With HSE, we obtain for a neutral missing bromine atom in a sheet of YBr3 (yttrium bromide) (32-atom cell) (remark: doubtful: the cell's symmetry or starting geometry may have kept it from a lower structure) a calculated widest gap near the Fermi level of 4.717 eV and a largest spin moment on one atom of 0.122 μB.
With r²SCAN, we obtain for a neutral missing rhodium atom (next to 11 Pt and 1 Rh) in orthorhombic Rh3Pt13 [Amm2] (32-atom cell) a density of states within about 0.4 eV of the Fermi level of 1.487 states/eV per atom.
With GGA-PBEsol, we obtain for monoclinic Hg2Ge2PAs3 [C2] a bulk modulus of 64 GPa.
With r²SCAN, we obtain for the (100) surface of Ag2TeS [Cmc21] (8.9 Å film) a surface energy of 0.25 J/m2.
Calculations on a neutral S-on-Sn antisite (next to 4 S and 2 Se) in TiSn3S6Se2 [C2] (24-atom cell, from the pure elements) with r²SCAN+rVV10 yield a defect formation energy of 2.38 eV.
With HSE, we obtain for the tetragonal Au3Cu(100) surface [I4/mmm] (9.9 Å film) a work function of 4.82 eV.
Calculations on the (110) surface of YCrO4 [I41/amd] (10.0 Å film) with GAM yield a density of states within about 0.2 eV of the Fermi level of 0.601 states/eV per atom, a spin polarisation near the Fermi level of 99.99 % and a largest spin moment on one atom of 1.488 μB.
Calculations on the (010) surface of Mn2B [Fddd] (7.1 Å film) with r²SCAN (remark: doubtful: the cells may be in different spin or electronic states, so their differences needn't come from the stated change) yield a work function of 4.43 eV.